Computed values

According to HSE06 on r2SCAN geometries, an In atom (bonded to 4 O and 1 H; to 5 O without the defect; 1.74 Å from the defect) at an O vacancy holding one H (charge +1; as H on metal; the missing O was bonded to 1 In, 1 Ga and 1 Zn; nearest metals In at 1.7 Å, Ga at 2.1 Å, Zn at 2.2 Å, Zn at 2.8 Å and Ga at 3.0 Å) in amorphous phase of InGaZnO₄ (3 K/ps quench) (remark: such values missed their lab check, which had only other elements; a learned potential made the glass) has a ¹¹⁵In quadrupolar coupling constant C_Q of 369 MHz.